Crystal; Symmetry; Method; E_onset (direct absorption, α = 1/μm) [eV]; Computed optical absorption onset relative to E_g [eV]; E_onset (direct absorption, α = 10/μm) [eV]; Direct absorption coefficient at 589 nm [per μm]; Photovoltaic efficiency limit of a 0.5 μm film from direct optical transitions [%]
KNaTa2O6; P4/mmm; r2SCAN shifted to the HSE06 gap; 4.38; 0.72; 4.55; 0.00; 0.0
CdCsLiO7P2; No. 26; r2SCAN shifted to the HSE06 gap; 6.59; 0.96; 7.30; 0.00; 0.0
CsIrPbH6; P3m1; r2SCAN shifted to the HSE06 gap; 3.14; 0.21; 3.30; 0.00; 2.9
B4O14Sr5Te; No. 128; r2SCAN shifted to the HSE06 gap; 5.21; 0.52; 6.18; 0.00; 0.0
BaF5OV; No. 57; r2SCAN shifted to the HSE06 gap; 5.10; 0.09; 6.36; 0.00; 0.0
CoCuO8S2; No. 14; r2SCAN+U shifted to the HSE06 gap; 3.28; 0.06; 3.56; 0.00; 2.4
CaF5Rh; No. 15; r2SCAN shifted to the HSE06 gap; 3.87; 0.75; 3.96; 0.00; 0.3
BiGaO3; No. 8; r2SCAN shifted to the HSE06 gap; 4.10; 0.76; 4.63; 0.00; 0.0